First-principles data

| Crystal | System | Functional | Remark | ΔE$_{B}$(O 1s, initial state) with respect to the pristine-film O average [eV] | Initial-state O 1s core-level binding energy shift relative to the same atom in the defect-free structure [eV] |
|---|---|---|---|---|---|
| glassy InGaZnO$_{4}$ | O atom (bonded to 2 In, 1 Ga and 1 Zn; 2.93 Å from the defect) at an O vacancy holding two H (charge 0; as two H on metals; the missing O was bonded to 2 In and 1 Zn; nearest metals In at 2.0 Å, In at 2.4 Å, Zn at 3.2 Å, Ga at 3.3 Å and Ga at 3.6 Å) | DFT (r2SCAN) | not checked against measurements; a learned potential made the glass; with the core hole its sign may differ | 0.40 | 0.24 |